Formula	Case	Method	Remark	Result
amorphous SiO2 surface bearing 4.1 OH groups per nm²	reaction O-H* + Hf(OtBu)4 → O-Hf(OtBu)3* + tBuOH (Hf(OtBu)4 = tetrakis(tert-butoxo)hafnium) at a full inhibitor layer of bis(dimethylamino)dimethylsilane (bound by SiMe2(NMe2)2 + H* → SiC4H12N* + C2H7N; 2.1 per nm²), less one molecule per cell,, slab cell with a surface area of 1.45 nm²	optB88-vdW//r2SCAN+rVV10	not checked against measurements; crowded by its periodic images; one patch of a glass that a learned potential made; the reference layer relaxed to a lower form; the slab has a lower form	transition-state energy relative to the adsorbed state 0.60 eV
Si(100)-(2×1) with one Si–OH and one Si–H per dimer and all Si–OH sites along the same edge of the row	reaction Si-H* + MoO2Cl2 → Si-(MoO2Cl2·H)*, slab cell with a surface area of 1.18 nm²	r2SCAN+rVV10	this method missed its lab check on barriers	transition-state energy relative to the adsorbed state 1.07 eV; E_TS relative to the separated reactants 0.12 eV
Si0.5Ge0.5(100)-(2×1) slab with every dimer atom bonded to a single H	etch step H2O2(g) → H2O (near the surface, with no covalent bond to it) + O (on its neighbour Ge and the site's own Si), with the surface's Ge-Si parted (the first reaction of H2O2 near the Si-Ge dimer bond of (*Ge)2(*GeH)SiH), Si site, starting bonds (Å): H 1.49, Ge 2.38, Ge 2.39, Ge 2.44, cell 1.22 nm²	rev-vdW-DF2//r2SCAN+rVV10	r2SCAN+rVV10 missed its lab check on barriers; another bond may react more easily; one random arrangement of the alloy	intrinsic barrier from the adsorbed state 0.51 eV; transition state energy with respect to the separated reactants 0.29 eV; activation barrier in the reverse direction 4.23 eV; overall activation energy, taken as the largest climb from any state to a later one 0.51 eV
clean (001)-oriented slab of monoclinic HfO2	etch step CH3F(g) → CH3 (on 1 O) + F (on 2 Hf) (CH3F breaking its C-F bond), A = 1.06 nm² per surface cell	r2SCAN+rVV10	not checked against measurements; the surface is metastable, as it has a lower form	intrinsic barrier from the adsorbed state 1.22 eV; transition state energy with respect to the separated reactants 0.27 eV; activation barrier in the reverse direction 3.08 eV
β-Si3N4(0001) with OH and NH coverages of 6.0 and 6.0 nm⁻²	etch step (*N)2(*NH)SiF + HCl(g) → (*N)(*NH)SiClF + *NH (HCl breaking the Si-N back bond (to *N)), 1.50 nm² slab model	HSE06-D3(BJ)//r2SCAN+rVV10	r2SCAN+rVV10 missed its lab check on barriers; the surface is metastable, as it has a lower form	ΔE‡ relative to the adsorbed reactants 1.58 eV; TS energy relative to isolated reactants 1.28 eV; ΔE‡_rev (from an intermediate) 0.17 eV; effective barrier (largest energy rise from an earlier to a later state along the pathway) 1.58 eV
pristine Ru(0001)	reaction MoO2Cl2 → MoO2Cl2* (between the inhibitors) at a full inhibitor layer of butanethiol (bound by BuSH → C4H9S* + ½ H2; 5.7 per nm²), less one molecule per cell,, slab cell with a surface area of 1.57 nm²	rev-vdW-DF2//r2SCAN+rVV10	not checked against measurements; the adsorbed precursor is ionized, so this holds only at about one per cell; the top may be a constrained point on the way into the layer	transition-state energy relative to the adsorbed state 0.48 eV
otherwise clean GaAs(111)A-2×2	reaction CH3* + H* → CH4(g) (recombinative desorption) at two bonded surface atoms (Ga-CH3 and As-H), lateral cell area of 1.66 nm²	HSE06-D3(BJ)//r2SCAN+rVV10	r2SCAN+rVV10 missed its lab check on barriers; a higher saddle may lie on the way	energy barrier 1.56 eV; ΔE‡_rev (adsorbed products) 2.14 eV
hydroxylated rutile SnO2(110), with 4.7 terminal OH and 4.7 bridging OH per nm²	reaction O-H* + GaEt3 → O-GaEt2* + C2H6 (first ligand exchange), 1.29 nm² cell	rev-vdW-DF2//r2SCAN+rVV10	r2SCAN+rVV10 missed its lab check on barriers; other bonds change too; sensitive to the slab's thickness	forward reaction barrier from the adsorbed state 0.50 eV; E_TS relative to separated reactants -0.34 eV; ΔE‡_rev (adsorbed products) 1.80 eV; energetic span of the reaction path, desorption included (largest rise from any state to a later one) 0.50 eV